## Hg2SeTe (space group P3m1, #156)
PET-OMat-S (machine-learned potential) results
mean atomic volume: 33.9 Å³ per atom

## Bi4SeS5 (space group Pm, #6)
PBE+D3(BJ) results
formation enthalpy: -0.47 eV/atom